{"compound": "HBr* dissociation to Br* and H* on the Mo(110) surface", "method": "r2SCAN+rVV10//rev-vdW-DF2", "remark": "the same calculation in rev-vdW-DF2 missed its lab check; the saddle is mainly another motion than the bond's breaking", "reaction barrier measured from the adsorbed reactant [eV]": 0.08, "saddle-point energy with respect to the gaseous reactant [eV]": -0.50}
{"compound": "a 5-atom Al cluster on bare TiN(111), ending in Ti", "system": "lowest form found, unreacted with the surface", "method": "RPBE", "remark": "the same calculation in r2SCAN+rVV10 missed its lab check; a larger cell may hold a lower, longer shape; the slab's magnetism may be an artefact", "formation energy per metal atom (reference: bulk metal) [eV]": -0.58, "E_b/n relative to isolated gas-phase atoms (positive = bound) [eV]": 3.74, "splitting energy into 3-atom + 2-atom adsorbed clusters [eV]": 1.04}